{"formula": "zincite (zinc oxide)", "case": "carbon interstitial, q = +1, 1 unpaired spin", "xc": "DFT (PBEsol)", "remark": "from a small supercell, whose images affect the defect strongly; rough, as an atom is too loosely held to be harmonic", "bond-stretching force constant k between C and its nearest O neighbor [eV/Å²]": 66.6, "C–Zn stretching force constant for the 2 nearest Zn neighbors [eV/Å²]": 5.0}